Calculated properties

NiPdSr2As4 (space group Pm), Ag dopant on a Pd site (Ag_Pd), 1 in every 4 substituted | GGA-PBEsol | substitution energy 1.17 eV
Gd4Rb3CsSe8 (space group R-3m) | HSE | largest spin moment on one atom 6.872 μB
W3ZrS6Te2 (space group Imm2) | r²SCAN | computed band gap 0.00 eV
sinoite (disilicon dinitride oxide), Nb dopant on a Si site (Nb_Si), 1 in every 16 substituted | MS1 | net spin moment of the cell 1 μB
In5Ti2 (space group P4/mbm), Nb dopant on a Ti site (Nb_Ti), 1 in every 8 substituted | BLYP | density of states within about 0.4 eV of the Fermi level 0.642 states/eV per atom
Sc5Si3 (space group P6_3/mcm), Y dopant on a Sc site (Y_Sc) (15-fold site), 1 in every 30 substituted | GGA-PBEsol | density of states within about 0.4 eV of the Fermi level 0.703 states/eV per atom
Bi2Ga (space group I4/mmm) | MACE-MPA-0 (machine-learned potential) | elastic constant C44 13.20 GPa | Poisson's ratio (Hill average) 0.450
(100)-oriented Al3V5 surface (space group I-4m2), 3.7 Å slab | HSEsol (remark: doubtful: it includes the strain energy of another functional's geometry) | surface energy 2.53 J/m2